First-principles data

SevenNet-0 (machine-learned potential) predicts that LuSH [P4/nmm, no. 129] has a G_H of 41.33 GPa, an aggregate Young's modulus Y (VRH) of 107.5 GPa, an elastic constant C11 of 173.4 GPa, an elastic constant C12 of 71.72 GPa, an elastic constant C13 of 60.64 GPa and an elastic constant C33 of 103.8 GPa.

MACE-MPA-0+D3(BJ) (machine-learned potential) predicts that Ge2S3Se [P3m1] has a G_H of 22.46 GPa, an aggregate Young's modulus Y (VRH) of 58.21 GPa, an elastic constant C11 of 140.8 GPa, an elastic constant C12 of 57.38 GPa, an elastic constant C13 of 14.69 GPa and an elastic constant C33 of 49.12 GPa.

rigid-ion Morse (force field) gives strontium calcium titanium oxide (SrCaTi2O6) [P4/mmm, no. 123] a G_H of 99.36 GPa, an aggregate Young's modulus Y (VRH) of 250.2 GPa, an elastic constant C11 of 269.7 GPa, an elastic constant C12 of 126.6 GPa, an elastic constant C13 of 123.7 GPa and an elastic constant C33 of 269.0 GPa.

r2SCAN predicts that yttrium cadmium bismuth oxide (YCd4BiO4) [P4/mmm, no. 123] has a G_H of 28.13 GPa, an aggregate Young's modulus Y (VRH) of 75.72 GPa, an elastic constant C11 of 125.1 GPa, an elastic constant C12 of 86.69 GPa, an elastic constant C13 of 54.24 GPa and an elastic constant C33 of 108.2 GPa.